Crystal	Space group	Case	Theory	Computed smallest direct gap [eV]
Ba2SiO2S2	P21/m	(010) surface, 15.1 Å film	HSE	4.407